DFT results

When a defect pair of hafnium-site tungsten and hafnium-site lanthanum (WHf–LaHf) in monoclinic hafnium(IV) oxide (charge 0, spin 1/2, about C1 symmetry, nucleus: W with 7 O at 1.92 to 2.23 Å, part of the defect and with the most spin) is calculated with r2SCAN on HSE06 geometries, the net spin within the atom's Voronoi cell is 0.722 electrons.
We ran r2SCAN on HSE06 geometries on Mo on Si's site in 4H-SiC in P63mc (4H polytype, charge +1, spin 1/2, on the quasi-cubic site of Si, about Cs symmetry, nucleus: Si with 4 C at 1.87 to 1.90 Å, 3.08 Å from the atom with the most spin, mean of 2 alike) and found that its net spin within the atom's Voronoi cell is 0.015 electrons.